DFT results

TiSnPtS6 (space group #156); DFT-r2SCAN; hole mass (harmonic mean over directions): 1.459 m_e
ordered Sn0.75Ge0.25S0.5Se1.5 (space group #156), +0.8% biaxial strain in the (0001) plane; r2SCAN+D3(BJ); lattice constant a: 3.758 Å; lattice constant c: 24.37 Å; density: 5.386 g/cm³; mean distance to the nearest neighbour: 2.641 Å; shortest distance from Ge to its first shell of neighbours: 2.608 Å; longest distance from Ge to its first shell of neighbours: 2.610 Å
Rh5Pb3 (space group #65); DFT-HSE06; volume: 16.9 Å³/atom
lanthanum(III) sulfide (space group #167); DFT-PBEsol; lowest optical phonon at the zone centre (negative if imaginary): 67.92 cm⁻¹
CaAl2Te4 (space group #125), +1% biaxial strain in the (001) plane; DFT-r2SCAN; lattice constant a: 8.241 Å; lattice constant c: 6.708 Å; density: 4.406 g/cm³; mean distance to the nearest neighbour: 2.746 Å; shortest distance from Al to its first shell of neighbours: 2.621 Å; longest distance from Al to its first shell of neighbours: 2.651 Å
zinc germanium arsenide (space group #160); DFT-PBEsol (remark: doubtful); resistivity from phonons at 300 K (in the basal plane): 49.88 μΩ cm; resistivity from phonons at 300 K (along c): 80.96 μΩ cm; electron-phonon coupling constant λ: 0.228; electrons' mean free path at 300 K: 10.47 nm
aluminium arsenate (space group #82); DFT-PBEsol; lowest optical phonon at the zone centre (negative if imaginary): 135.2 cm⁻¹
V2MoSi (space group #131); LDA+SOC (remark: doubtful: it includes the strain energy of another functional's geometry); formation energy: -0.49 eV/atom
VCrPt4 (space group Pmmm), +3% uniaxial strain along [010]; PBEsol+DMFT; largest lasting moment of a d shell in the paramagnet: 2.821 μB; largest instantaneous moment of a d shell: 3.293 μB
MgRh2Al (space group #123); MACE-MPA-0 (machine-learned potential); lowest optical phonon at the zone centre (negative if imaginary): 125.7 cm⁻¹
MnLi5 (space group #65), on the lattice of MnPt5; DFT-PBEsol (remark: without LO-TO splitting); highest zone-center phonon: 464 cm-1
ordered K0.5Rb0.5HF2 (space group #97); mBEEF; electron effective mass: 0.58 m_e